Crystal	Symmetry	observed	Functional	Remark	ΔH_f [eV per atom]
GaAl3N2As2	No. 156	-	DFT-HSE06	doubtful: it includes the strain energy of another functional's geometry	-0.41
CdAgCl3	No. 162	-	DFT-r2SCAN	-	-1.06
BaGeTe2	No. 166	-	DFT (LDA)	-	-0.82
V4LiCuC2	No. 187	-	PET-MAD-S 1.6 (machine-learned potential)	-	-0.25
Cs4CuAu2Ag	Pmm2	-	DFT-PBEsol	-	-0.01
Ca2AgSn	P4/mmm	-	BLYP	doubtful: it includes the strain energy of another functional's geometry	-0.54
HfAuAl	No. 194	-	SCAN	doubtful: it includes the strain energy of another functional's geometry	-0.76
ScTiIrGa	No. 99	-	DFT-PBEsol	-	-0.72
CaZrCl6	No. 225	-	DFT-HSE06	-	-2.15
Sr4SnGeO8	No. 12	-	DFT-r2SCAN	-	-2.66
BAlPSb	No. 160	-	PET-MAD-S 1.6 (machine-learned potential)	-	-0.17
Zr4PbGe	No. 74	-	DFT-HSE06	-	-0.49
Au3VSSe3	No. 160	-	r2SCAN+rVV10	-	-0.24
PdAuAgIn2	No. 156	-	MACE-MPA-0 (machine-learned potential)	-	-0.22
Sc6InN7	No. 148	-	DFT-r2SCAN	-	-1.86
In2Ga3As3Bi2	R3m	-	DFT-HSE06	doubtful: it includes the strain energy of another functional's geometry	-0.19
CaLi2In	No. 225	-	WC	-	-0.31
MoSi5Sn6	No. 156	-	WC	doubtful: it includes the strain energy of another functional's geometry	0.42
TaHfMoRh	No. 99	-	DFT-PBEsol	-	-0.44
BaSrNF	No. 160	-	PET-MAD-S 1.6 (machine-learned potential)	-	-2.05
TaIr7	No. 225	-	DFT-r2SCAN	-	-0.32
Sr2ScNbO6	No. 12	-	r2SCAN+D3(BJ)	doubtful: it includes the strain energy of another functional's geometry	-3.47
Ca3N2 (tricalcium dinitride)	No. 194	Ca3N2 (Ia-3): formation enthalpy = -103.2 kcal/mol	DFT-PBEsol	-	-0.80
Cd5ZnSSe5	No. 146	-	WC	-	-0.55
Ag2ZnTiTe4	No. 82	-	SevenNet-l3i5 (machine-learned potential)	-	-0.36
Mn2SnSe4	No. 10	-	DFT-r2SCAN	-	-0.71
SrMgAuSi2	No. 119	-	r2SCAN+D3(BJ)-ATM	-	-0.54
AuSbAs	P3m1	-	DFT-HSE06	-	0.06
Ca3Al4Sn2	No. 189	-	MACE-MPA-0 (machine-learned potential)	-	-0.38
Zr2TiSnS6Se2	No. 8	-	PET-OMAD-S (machine-learned potential)	doubtful: it includes the strain energy of another functional's geometry	-1.17
In3GaTe2Se2	No. 8	-	PBEsol+D3(BJ)	doubtful: it includes the strain energy of another functional's geometry	-0.29
SrCa3Pt	No. 221	-	PET-OMAD-S (machine-learned potential)	-	-0.42